Simulation summary

compound, symmetry, system, functional, remark, result
RhSi, Pnma, Mo replacing Si, PBEsol on r2SCAN geometries, not checked against measurements, solution energy (against bulk Mo and bulk Si) 3.83 eV
"hydroxylated monoclinic ZrO2(-111), with 4.5 bridging OH per nm²", -, "adsorbed product of the step O-H* + TaCl5 → O-TaCl4* + HCl, coverage 0.75 per nm²", r2SCAN on r2SCAN+rVV10 geometries, the product may have lower forms, shift of the vacuum level by the adsorbate (relative to the adsorbate-free surface) 1.08 eV
interstitial hydrogen in amorphous indium tungsten oxide (In:W = 14:1), -, -, HISS, a learned potential made the glass; not checked against measurements, "standard deviation over sites of the lowest single-hop barrier (charge +1, the proton moves to another O) 0.28 eV"
"gallium zinc oxide (amorphous, 5 Ga per 1 Zn)", -, "Ga atom (bonded to 5 O; 3.80 Å from the defect) at interstitial H (charge -1; as H on metal; nearest metals Ga at 1.7 Å, Ga at 1.8 Å, Ga at 2.8 Å, Ga at 3.0 Å and Ga at 3.6 Å)", HSE06 on r2SCAN geometries, such values missed their lab check; a learned potential made the glass; usually not the lowest form at this charge; includes a lasting rearrangement of the glass, quadrupole coupling C_Q of ⁷¹Ga 18.2 MHz
Si–O bond cleavage in SiF₃-OHf(OH)₃ (hafnium silicate cluster model) by OH⁻ in aqueous solution, -, "3 extra explicit H2O, [etchant] = 1 M, associative pathway", ωB97M-V/SMD//B3LYP-D4, "this method missed its lab check; the metal has fewer neighbors than in many solids, so may react far more easily than its film; the metal may hold too few waters; forms with a further bridge, which can be much lower, were left out", "Gibbs energy barrier at 25 °C (largest rise from the reactants or any minimum reached first) 44.3 kJ/mol; log10 of the Eyring rate per bond in s⁻¹ (25 °C, 1 mol/L of etchant) 5.0"
"indium gallium oxide (amorphous, 1 In per 2 Ga)", -, "Ga atom (bonded to 5 O; 3.91 Å from the defect) at an O vacancy holding one H (charge -1; as H on metal; the missing O was bonded to 1 In and 3 Ga; nearest metals Ga at 1.7 Å, Ga at 1.9 Å, Ga at 2.2 Å, In at 2.5 Å and Ga at 3.4 Å)", DFT-r2SCAN, "not checked against measurements; a learned potential made the glass; it may ionize in a larger cell; metals trap two of the electrons, and in HSE06 such forms are almost never as stable as charge +1; without the cell's charged background, about 0.2 eV higher per unit of positive charge; with the core hole its sign may differ", initial-state Ga 1s binding-energy shift (relative to its element's mean in the defect-free film) -0.27 eV; initial-state Ga 1s binding-energy shift (relative to the same atom without the defect) 0.10 eV
second transition state of Si-N bond breaking during aqueous etching of SiCN with H₃PO₄ (modeled by the SiF₃-NHSi(CH₃)₃ cluster), -, "3 further explicit waters, etchant at 1 mol/L, associative path; at this point: H transfer", B3LYP-D4/C-PCM, -, Si-N distance (bond to the leaving group) 1.765 Å; magnitude of the imaginary frequency 707 cm-1
"freestanding (0001)-oriented film of wurtzite AlN (P63mc, 7 cation layers thick)", -, "2×2 slab, 3 OH⁻ on the positive face and 3 H⁺ on the negative face, 1 Ga on the Al sublattice per 33 Å² cell, in the outermost cation layer next to the OH⁻-covered face", r2SCAN+rVV10, not checked against measurements, mean change on doping in the bond vectors of cation layer 7 (counted from the polarization's positive face) 0.00 Å